First-principles data

thermal ALD of Ru on Ru(10-15) from Ru(acac)3, then O3, doses: 10 Pa for 2 s then 100 Pa for 10 s, with 5 s purges, acac: acetylacetonate
functional: a mean-field microkinetic model on rev-vdW-DF2 (worse than guessing on published processes)
remark: this model missed its lab check; every site acts as a step edge in the model; the precursor already loosens a ligand as it lands; the model has no sink for the precursor's carbon, so any that stays limits growth; saturation is unsure, as dense layers rebuild the surface; self-limited growth, with solid RuO2 favoured
net Ru growth per cycle (100 °C): 0.64 atoms/nm²